Calculated properties

With vdW-DF2, we obtain for CF₃(ads) on clean W(110) (coverage 0.88 per nm², reacted: split into CF (on W) and 2 × F (on W), 2 C-F bonds opened) (remark: the same calculation in r2SCAN+rVV10 missed its lab check; other products may be lower) a ΔE_ads, reactive, from the gas phase (exothermic < 0) of -5.89 eV.

With vdW-DF2, we obtain for SiH3(NMe2) adsorbed on bare CoSi2(111), ending in a Si-Co-Si trilayer (coverage 0.91 per nm², reacted: split into SiC2H8N (on Co and Si) and H (on Co and Si), 1 Si-H bond opened) (remark: not checked against measurements; other products may be lower) a ΔE_ads, reactive, from the gas phase (exothermic < 0) of -0.97 eV.

With RPBE-D3//r2SCAN+rVV10, we obtain for SiH3(NMe2) adsorbed on fluorinated monoclinic HfO2(001), with 7.6 bridging F per nm² (coverage 0.95 per nm², reacted: split into SiC2H8N (on Hf and O) and H (on Hf), 1 Si-H bond opened) (remark: not checked against measurements; one of several forms of this termination; the surface is metastable, as it has a lower form; other products may be lower) a ΔE_ads, reactive, from the gas phase (exothermic < 0) of -0.82 eV.

Calculations on NH₃ adsorbed on AlN(0001) with OH on 3/4 of the top Al atoms and H₂O on the remaining 1/4 (coverage 1.00 per nm², reacted: NH4 (with H from the surface, unbound)) with r2SCAN+rVV10 (remark: not checked against measurements; the slab has an unscreened polarization field; the surface is metastable, as it has a lower form; other products may be lower) yield a ΔE_ads, reactive, from the gas phase (exothermic < 0) of -0.88 eV.

Calculations on trimethylchlorosilane adsorbed on clean GaN(101̄0) (coverage 1.01 per nm², reacted: split into SiC2H6Cl (on Ga and N) and CH3 (on Ga), 1 Si-C bond opened) with RPBE-D3//r2SCAN+rVV10 (remark: not checked against measurements; other products may be lower) yield a ΔE_ads, reactive, from the gas phase (exothermic < 0) of -2.42 eV.

With r2SCAN+rVV10, we obtain for atomic Cl adsorbed on α-cristobalite SiO2(101) with 4.9 Si-H per nm² (coverage 0.61 per nm², reacted: on 1 Si, H came loose from the slab, and in the surface 1 Si-H bond opened) (remark: not checked against measurements; other products may be lower) a ΔE_ads, reactive, from the gas phase (exothermic < 0) of -1.00 eV.

With HSE06-D3//r2SCAN+rVV10, we obtain for SiMeCl3 adsorbed on hydroxylated monoclinic ZrO2(-111), with 4.5 bridging OH per nm² (coverage 0.75 per nm², reacted: split into SiCH3Cl2 (on O and Zr) and Cl (on Zr), 1 Si-Cl bond opened) (remark: not checked against measurements; other products may be lower) a ΔE_ads, reactive, from the gas phase (exothermic < 0) of -2.74 eV.

Calculations on SiH₃(NiPr₂)(ads) on clean Ru(0001) (coverage 0.99 per nm², reacted: split into SiC6H14N (on Ru) and 3 × H (on Ru), 3 Si-H bonds opened) with rev-vdW-DF2 (remark: the same calculation in r2SCAN+rVV10 missed its lab check; other products may be lower) yield a ΔE_ads, reactive, from the gas phase (exothermic < 0) of -4.20 eV.

With vdW-DF2, we obtain for diethylzinc on clean Pd(111) (coverage 0.95 per nm², reacted: split into ZnC2H5 (on Pd) and C2H5 (on Pd), 1 Zn-C bond opened) (remark: the same calculation in r2SCAN+rVV10 missed its lab check) a ΔE_ads, reactive, from the gas phase (exothermic < 0) of -1.86 eV.

With rev-vdW-DF2//r2SCAN+rVV10, we obtain for Br₂ on the bare p(2×2)-reconstructed Ge(100) surface with buckled dimers (coverage 0.78 per nm², reacted: split into 2 × Br (on Ge), 1 Br-Br bond opened) (remark: the same calculation in r2SCAN+rVV10 missed its lab check; other products may be lower) a ΔE_ads, reactive, from the gas phase (exothermic < 0) of -3.57 eV.

With r2SCAN+rVV10, we obtain for SiH₃(NiPr₂) adsorbed on the Mo(110)(2×1)-O surface with O in threefold hollows at 1/2 ML (coverage 0.89 per nm², reacted: split into SiC6H16N (on O) and H (on Mo), 1 Si-H bond opened) (remark: not checked against measurements; other products may be lower) a ΔE_ads, reactive, from the gas phase (exothermic < 0) of -2.20 eV.

Calculations on CH2 adsorbed on TiN(111), with a full layer of NH in the places of the next N (coverage 1.08 per nm², reacted: CH3 (with H from the surface, on N)) with vdW-DF2 (remark: not checked against measurements; an idealized termination; other products may be lower) yield a ΔE_ads, reactive, from the gas phase (exothermic < 0) of -4.03 eV.